Computed values

formula	symmetry	system	functional	result
Pt2Ni8Ga	C2/m	(110) surface, 3.5 Å film	DFT-r2SCAN	net moment 0.6 μB/atom
AuFePt2	-	(11-20) surface slab, t ≈ 8 Å, outermost Au atoms replaced with Cu	DFT-PBEsol	work function 4.9 eV